First-principles data

Calculations on BaInGaO4 (#74) with PBEsol+D3 (remark: doubtful: it includes the strain energy of another functional's geometry) yield an energy of mixing from BaIn2O4 and BaGa2O4 in the Fd-3m structure of -1.708 meV/atom.